First-principles data

Compound & Method & Remark & Energy of reaction with all species adsorbed separately [eV] \\
\hline
*CH₂NH₂ → *CHNH₂ + *H over Ru(101̄1) & r2SCAN+rVV10//rev-vdW-DF2 & not checked against measurements & -0.39 \\